DFT results

Crystal & Symmetry & System & Functional & Remark & Isotropic part of the ¹⁷O hyperfine tensor [MHz] & ¹⁷O axial hyperfine parameter b with A∥ = a + 2b [MHz] & ¹⁷O quadrupolar coupling constant C$_{Q}$ [MHz] & Spin density integrated over the atom's Voronoi cell [electrons] \\
\hline
baddeleyite-type hafnia & - & pair made of a F interstitial defect and a substitutional C impurity at the O site, charge 0, spin 1/2, on the O site with 3 Hf at a mean 2.08 Å, about C1 symmetry, nucleus: O with 4 Hf at 2.10 to 2.26 Å, 2.72 Å from the atom with the most spin & PBEsol on HSE06 geometries & a lower, rearranged state exists & -14.4 & -3.55 & -1.05 & 0.028 \\
quartz (silica) & No. 154 & substitutional B impurity at the Si site, charge +1, spin 1, about C2 symmetry, nucleus: O with 2 Si at 1.60 to 1.62 Å, 3.49 Å from the atom with the most spin, mean of 2 alike & PBEsol on HSE06 geometries & a lower, rearranged state exists; HSE06, which gave the structure, may spread the hole too far & -2.45 & -3.38 & -4.94 & 0.041 \\